DFT results

| crystal | symmetry | theory | work function [eV] |
|---|---|---|---|
| AcPdBi(101̄2) | P6₃/mmc | r2SCAN | 3.14 |